First-principles data

the RPA on formation and cohesion (on r2SCAN's orbitals) run on scandium orthoaluminate perovskite finished: RPA formation energy = -3.62 eV per atom, RPA atomization energy per atom = 6.53 eV per atom
the RPA on formation and cohesion (on r2SCAN's orbitals) run on HfP₂S₆ in Fdd2 finished: RPA atomization energy per atom = 4.01 eV per atom, RPA formation energy = -0.74 eV per atom
PBEsol run on SnAuCu in I4/mmm finished: cell volume per atom = 17.7 Å³ per atom
r²SCAN run on BaLiP in P6₃/mmc, (10-12)-oriented surface finished: specific surface energy = 0.64 J/m2